Calculated properties

## MgB7 (space group Imma)
r2SCAN meta-GGA results
phonon mean-free-path at a normalised accumulated thermal conductivity of 0.5 at 300 K (Peierls–Boltzmann equation, r²SCAN): 24.7 nm
isotopically pure average lattice thermal conductivity at 300 K (r2SCAN, BTE): 13.90 W/(m·K)
four-phonon (4ph) share of scattering among the phonons responsible for heat transport at 300 K from the Peierls–Boltzmann equation in r2SCAN: 6.0 %
fraction of bulk lattice thermal conductivity retained at a grain size of 50 nm at 300 K (r2SCAN): 58 %

## monoclinic ordered HgGeAs0.5P1.5 (space group #5)
r2SCAN meta-GGA results
phonon mean-free-path at a normalised accumulated thermal conductivity of 0.5 at 300 K (Peierls–Boltzmann equation, r²SCAN): 59.7 nm
four-phonon (4ph) share of scattering among the phonons responsible for heat transport at 300 K from the Peierls–Boltzmann equation in r2SCAN: 19.6 %

## monoclinic NiCr2S4 (space group #12)
r2SCAN meta-GGA results
phonon mean-free-path at a normalised accumulated thermal conductivity of 0.5 at 300 K (Peierls–Boltzmann equation, r²SCAN): 33.2 nm
four-phonon (4ph) share of scattering among the phonons responsible for heat transport at 300 K from the Peierls–Boltzmann equation in r2SCAN: 5.7 %

## tetragonal Ga2PbTe (space group #122)
r2SCAN+rVV10 results
phonon mean-free-path at a normalised accumulated thermal conductivity of 0.5 at 300 K (Peierls–Boltzmann equation, r²SCAN): 134.9 nm
four-phonon (4ph) share of scattering among the phonons responsible for heat transport at 300 K from the Peierls–Boltzmann equation in r2SCAN: 24.5 %

## orthorhombic BaGd2S4 (space group #62)
r2SCAN meta-GGA results
phonon mean-free-path at a normalised accumulated thermal conductivity of 0.5 at 300 K (Peierls–Boltzmann equation, r²SCAN): 36.0 nm
four-phonon (4ph) share of scattering among the phonons responsible for heat transport at 300 K from the Peierls–Boltzmann equation in r2SCAN: 4.9 %

## hexagonal Gd2Ni2Cl (space group #187)
r2SCAN+rVV10 results
phonon mean-free-path at a normalised accumulated thermal conductivity of 0.5 at 300 K (Peierls–Boltzmann equation, r²SCAN): 4.7 nm
four-phonon (4ph) share of scattering among the phonons responsible for heat transport at 300 K from the Peierls–Boltzmann equation in r2SCAN: 12.6 %

## tetragonal La5AuTe4 (space group #87)
r2SCAN+rVV10 results
phonon mean-free-path at a normalised accumulated thermal conductivity of 0.5 at 300 K (Peierls–Boltzmann equation, r²SCAN): 39.9 nm
four-phonon (4ph) share of scattering among the phonons responsible for heat transport at 300 K from the Peierls–Boltzmann equation in r2SCAN: 14.3 %

## orthorhombic HoMoN2 (space group #62)
r2SCAN meta-GGA results
phonon mean-free-path at a normalised accumulated thermal conductivity of 0.5 at 300 K (Peierls–Boltzmann equation, r²SCAN): 75.4 nm
four-phonon (4ph) share of scattering among the phonons responsible for heat transport at 300 K from the Peierls–Boltzmann equation in r2SCAN: 2.6 %